Simulation summary

| Crystal | Space group | System | Method | Result |
|---|---|---|---|---|
| BiSbTe<sub>3</sub> | P2<sub>1</sub>/m, #11 | isolated sheet, 1-layer-thick film | PET-OMat-S+D3(BJ) (machine-learned potential) | cleavage energy 0.39 J/m² |
| (100) Sr<sub>2</sub>ZrTiO<sub>6</sub> surface | I4/m, #87 | thickness t = 5.6 Å | GGA-PBEsol | surface energy 0.99 J/m² |
| HfTiN2 | P4/mmm | - | GGA-PBE | density of states within about 0.4 eV of the Fermi level 0.392 states/eV per atom |
| (100) Si<sub>2</sub>CN<sub>4</sub> surface | Aea2, #41 | thickness t = 5.5 Å | PBE0@PBE | calculated band gap 5.67 eV |